r²SCAN+rVV10 predicts that a MoO₂(001) (P4₂/mnm)/GdSb(100) (Fm-3m) stack has a W_sep of 1.18 J/m^2, a shortest interfacial contact distance of 2.26 Å and a work function of the film minus that of the substrate of 0.424 eV.
r²SCAN+rVV10 gives a Nb₂GaC(0001) (P6₃/mmc)/Ti₃AlC(100) (Pm-3m) stack a W_sep of 4.21 J/m^2, a shortest interfacial contact distance of 2.27 Å and a work function of the film minus that of the substrate of 0.303 eV.
r²SCAN+rVV10 predicts that a MgCu₂(111) (Fd-3m)/Cu(100) (Fm-3m) stack, lattice match 4 has a W_sep of 3.16 J/m^2, a shortest interfacial contact distance of 2.30 Å and a work function of the film minus that of the substrate of -0.120 eV.
r²SCAN+rVV10 predicts that a Cu(100) (Fm-3m)/SrZnF₄(001) (I4₁/a) stack (remark: this method failed a lab check: work of separation) has a W_sep of 0.580 J/m^2.